Compound, Space group, Method, Calculated electronic band gap [eV]
Pd3 Pt1 Sb4 Sr2, P-4m2, HSE06, 0.0